formula, space group, case, functional, remark, surface formation energy [J m-2]
Tl₂MnCl₂Br₄ (1 0 1) surface, I4/mmm, 5.7 Å thick, r2SCAN+rVV10, doubtful: it includes the strain energy of another functional's geometry, 0.15